Simulation summary

PBEsol gives Ti4TaCo3 (P4/mmm, No. 123) a C33 of 231.1 GPa, a C44 of 68.04 GPa, a Poisson's ratio (Hill) of 0.360, a longitudinal sound velocity v_l (polycrystalline) of 5.598 km/s, a S-wave velocity of the polycrystalline material of 2.615 km/s and a Debye temperature from elastic constants of 366.2 K.

PBEsol predicts that FrNa2AsSe4 (I-42m, No. 121) has a C33 of 22.87 GPa, a C44 of 3.77 GPa, a Poisson's ratio (Hill) of 0.349, a longitudinal sound velocity v_l (polycrystalline) of 2.559 km/s, a S-wave velocity of the polycrystalline material of 1.233 km/s and a Debye temperature from elastic constants of 130.0 K.

PBEsol gives Li2ZnGeTe4 (I-42m) a C33 of 39.62 GPa, a C44 of 8.54 GPa, a Poisson's ratio (Hill) of 0.344, a longitudinal sound velocity v_l (polycrystalline) of 3.077 km/s, a S-wave velocity of the polycrystalline material of 1.500 km/s and a Debye temperature from elastic constants of 164.0 K.

PBEsol predicts that RbKBaSnI6 (R3) has a C33 of 13.93 GPa, a C44 of 5.22 GPa, a highest Γ-point phonon frequency of the simulation cell of 107.2 cm⁻¹, a mixing energy relative to K2BaSnI6 and Rb2BaSnI6 in the R3 structure of 1.344 meV/atom, a Poisson's ratio (Hill) of 0.381 and a longitudinal sound velocity v_l (polycrystalline) of 2.202 km/s.